r2SCAN-D4/SMD//B3LYP-D4 run on solution-phase (water) oxidation of the Si-C bond of Si(OH)2F-CH3, a low-k organosilicate cluster model, by ethaneperoxoic acid, 3 additional explicit water molecules, 1 M etchant, stepwise oxidation (remark: this method missed its lab check; the change with temperature is unreliable; B3LYP-D4 and ωB97M-V disagree, so the saddle may be misplaced) finished: lg(k/s⁻¹) per bond from Eyring theory at 80 °C and c(etchant) = 1 mol/L = -1.4
HSE06 on r2SCAN+rVV10 geometries run on Pca2_1 ZrO2 (001) slab in vacuum (2 cation layers), 1 by 2 cell, polar axis c, positive face gains and negative face loses 1 O²⁻ per 53 Å² cell, face names follow the film's polarization when cut (remark: not checked against measurements; the film left that phase as it relaxed, and what it became depends on the search) finished: surface excess energy per unit area relative to the parent crystal, averaged over both sides = 1.026 J/m², E_rel (reference: bulk monoclinic P21/c) = 917.7 meV per cation, E_vac(P+ face) − E_vac(P− face) = 0.00 eV
r2SCAN on r2SCAN+rVV10 geometries run on monoclinic HfO2(-111) hydroxylated to 2.3 bridged and 2.3 terminal OH groups/nm², Cl atom (bonded to In) of intact adsorbed InCl3, at a coverage of 0.76/nm² finished: Cl Bader charge (ground state) = -0.60 e, Bader charge on Cl in the core-hole state, including the charge of the hole = 0.11 e, adsorbate Bader electron gain in the core-hole state (overstates charge transfer) = 0.19
rev-vdW-DF2 run on Ti-for-N substitution at one site 2.1 Å below the TiN(100) surface, off-site relaxation of Ti (remark: metastable, as a structure with a displaced host atom lies over 1 eV lower) finished: Ti height above the topmost atoms of the clean surface = -2.54 angstrom, Ti displacement from the ideal lattice site = 0.90 angstrom, nearest Ti–Ti distance for the Ti atom = 2.11 angstrom, Ti–N NN distance = 2.21 angstrom, Bader effective charge of Ti = 0.19 e, max. host atom displacement = 0.45 angstrom
r2SCAN+rVV10 run on MFM capacitor at V = 0 (film: Pca21 Hf0.5Zr0.5O2 (001), both electrodes: W (110)), N = 8 cation planes, ordered alloy, bcc W strained to the film, abrupt monodomain model, polarization counted from cubic fluorite, pointing away from the bottom interface, one added O between cation planes 7 and 8 counted up from the bottom, one per 79 Å², neutral supercell (remark: not checked against measurements) finished: added-O formation energy with O2 at 0 K as reference, no corrections = -2.64 eV, defect-induced Bader electron gain of the bottom electrode's own atoms = -0.08, defect-to-top-electrode electron transfer (Bader, electrode atoms only) = -0.59, Bader charge of the added O = -1.27 e
CCSD(T)//ωB97X-D3(BJ) run on gas-phase dissociative ionization e⁻ + TeMe(NEt2) → TeMe⁺ + NEt2 + 2 e⁻ (remark: not checked against measurements) finished: thermochemical reaction threshold ΔE(0 K) = 10.06 eV
r2SCAN+rVV10 run on amorphous phase of GeS2, reaction S-S + HBr → S-Br + H-S of one molecule with one S-S bond, at one 2.06 Å bond picked as typical, with the attacked S bonded to 2 S, and the leaving S to 1 S and 1 Ge at an angle of 96° to the bond (remark: this method missed its lab check on reaction energies; a learned potential made the glass) finished: ΔG_r (T = 25 °C, p_i = 1 bar for every gas) = 1.21 eV, ΔG_r (T = 400 °C, p_i = 1 bar for every gas) = 1.74 eV, ΔG_r (T = 900 °C, p_i = 1 bar for every gas) = 2.42 eV
DD-PBE0 on HSE06 geometries run on ordered Hf0.5Zr0.5O2 (Pc), Zr-site Al neighboring interstitial H, polar orthorhombic phase, Hf and Zr in alternate (001) planes, charge -1, spin 1/2, about C1 symmetry, nucleus: H with 1 O at 0.98 Å and 1 Hf at 2.40 Å, part of the defect, 2.73 Å from the atom with the most spin (remark: this charge is never the stable one) finished: isotropic ¹H HFCC a_iso = 17.7 MHz, T(¹H) (A∥ = A_iso + 2T) = 2.00 MHz, net spin within the atom's Voronoi cell = 0.009 electrons
r2SCAN+rVV10 run on initially bare NbN(100) after substitution of 10.3 N/nm² by O, 0.78 nm² slab cell (remark: a rebuilt layer, which a real surface needn't reach; from a provisional projection) finished: O-Nb ICOHP (avg.), added O attached to 4 Nb = -3.26 eV, mean O-Nb bond order (ICOBI) for added O bonded to 4 Nb = 0.42
transition-state theory on rev-vdW-DF2 with r2SCAN+rVV10's prefactor run on Cr adatom on bare AlN(10-10) (remark: the same calculation in r2SCAN+rVV10 missed its lab check on barriers; assumes that the spin changes freely along the path) finished: Γ_hop per path in the second easiest direction at 25 °C = 1.3e-07 s⁻¹, Γ_hop per path in the second easiest direction at 100 °C = 0.0013 s⁻¹, Γ_hop per path in the second easiest direction at 250 °C = 45 s⁻¹, Γ_hop per path in the second easiest direction at 400 °C = 15000 s⁻¹
r2SCAN on r2SCAN+rVV10 geometries run on bare In0.5Ga0.5As(110), F atom (bonded to 2 In of the surface) of reacted ClF3 (split into Cl (on As and In), F (on Ga), F (on In) and F (on Ga and In)), coverage 0.69 per nm² (remark: the alloy is an ordered stand-in; other products may be lower) finished: F Bader charge (ground state) = -0.78 e, Bader charge on F in the core-hole state, including the charge of the hole = -0.05 e, adsorbate Bader electron gain in the core-hole state (overstates charge transfer) = 0.27
GGA-PBEsol run on a (111) superlattice of rock-salt MgO and ZnO, 3 and 1 cation planes in turn, stress-free, space group R-3m (remark: not checked against measurements) finished: softest optical mode frequency at Γ (32 atoms per cell, LO-TO splitting not included) = 123 cm-1, frequency of the highest zone-center optical mode (32 atoms per cell, no LO/TO splitting) = 648 cm-1
optB88-vdW//rev-vdW-DF2 run on CoCl(ads) on (Al,Co)-terminated CoAl(110) with C2H5(ads) already present at 5.5 nm⁻², slab cell with a surface area of 0.91 nm² (remark: the same calculation in rev-vdW-DF2 missed its lab check on clean surfaces; the program warned about an electronic state; the search may have missed a lower arrangement of the layer) finished: formation energy referenced to solid Co and gas-phase HCl and H2 = -0.39 eV, coverage-induced change in adsorption energy from the clean surface (positive if weaker) = 0.27 eV
r2SCAN molecular dynamics run on O/W(110) at a coverage of 4.7 atoms/nm², recoil ejection of WO from the surface, WO kicked as a unit along the outward surface normal, shared ligands included, 10 W-W, 1 W-O and 2 O-W surface bonds, W 1.15 Å below the topmost atom, 0.85 nm² supercell, T = 0 K, one 16.07 eV recoil trajectory, fragment taken as the kicked atoms with whatever ligands clung to them, less any lost finished: decelerating force on the departing fragment at 133.54 fs = 0.66 eV/Å, decelerating force on the departing fragment at 166.64 fs = 2.44 eV/Å, decelerating force on the departing fragment at 207.06 fs = 1.54 eV/Å
r²SCAN run on amorphous In-Ga-O with In:Ga = 1:1, O atom (bonded to 1 In and 2 Ga; 2.57 Å from the defect) at an O vacancy holding one H (charge -1; as H on metal; the missing O was bonded to 3 In and 1 Ga; nearest metals In at 1.6 Å, Ga at 1.7 Å, In at 2.4 Å, In at 2.4 Å and Ga at 3.6 Å) (remark: such values missed their lab check; a learned potential made the glass; metals trap two of the electrons, and in HSE06 such forms are almost never as stable as charge +1) finished: ¹⁷O QCC (C_Q) = 4.08 MHz, electric field gradient asymmetry parameter = 0.47
r2SCAN on HSE06 geometries run on theta-Al2O3 (C2/m), F on O's site next to Hf on Al's site, charge -1, spin 1/2, on the O site with 3 Al at a mean 1.83 Å and the Al site with 6 O at a mean 1.93 Å, about C1 symmetry, nucleus: O with 3 Al at 1.74 to 1.87 Å, 3.46 Å from the atom with the most spin finished: e²qQ/h for ¹⁷O = 3.94 MHz, net spin within the atom's Voronoi cell = 0.019 electrons